Calculated properties

crystal, space group, functional, remark, energy of mixing from MoNi2Si3 and NbNi2Si3 in the R3m structure [meV/atom]
monoclinic Ni₄MoNbSi₆, Pm, DFT (r2SCAN), doubtful: the cell and its end members may not have kept one structure, -3.110